{"compound": "clean W(110)", "system": "reaction [C2H5S]* + HfCl4 → Cl* + [C2H5S]HfCl3* at a full inhibitor layer of ethanethiol (bound by EtSH → C2H5S* + ½ H2; 6.1 per nm²), less one molecule per cell,, 1.48 nm² of surface per supercell", "method": "r²SCAN+rVV10", "transition-state Hf–S distance (reacting atoms) [Å]": 3.82, "transition-state Hf–Cl distance (reacting atoms) [Å]": 2.96, "transition-state Cl–W distance (reacting atoms) [Å]": 3.91}